Computed values

[r2SCAN+rVV10] Y2TeSe2 (011) surface in Immm: ionization potential (IP) = 5.81 eV